DFT results

At the HSE06 level, AlLiI4 (space group #82) shows a calculated electronic band gap of 4.83 eV.
According to HSE06, Si9C (space group #160) has a calculated electronic band gap of 0.00 eV.
According to PBEsol+SOC, AlPd2Y (space group #166) has a calculated electronic band gap of 0.00 eV.
According to HSE06, Cd4SeTe3 (space group P-4m2) has a calculated electronic band gap of 1.43 eV.
According to HSE06, GaZnTiLi (space group #47) (on the lattice of MgTiZnGa) has a calculated electronic band gap of 0.00 eV.
At the HSE06 level, SrPb5Te6 (space group C2/m) (+4.5% biaxial strain in the (010) plane, other dimensions held) shows a calculated electronic band gap of 1.62 eV.
According to LDA, L21 InCu2Zr (at 6 GPa) has a calculated electronic band gap of 0.00 eV.
According to HSE06, Sr4O3 (space group #215) has a calculated electronic band gap of 0.82 eV.
At the B1WC level, PtK2As2 (space group #63) shows a calculated electronic band gap of 1.37 eV.
At the r2SCAN-L level, SiSn (space group #8) shows a calculated electronic band gap of 0.00 eV.
According to PBEsol, GaAlTi6C2 (space group #225) has a calculated electronic band gap of 0.00 eV.
At the HSE06 level, In3ZnAsTe4 (space group #1) shows a calculated electronic band gap of 1.45 eV.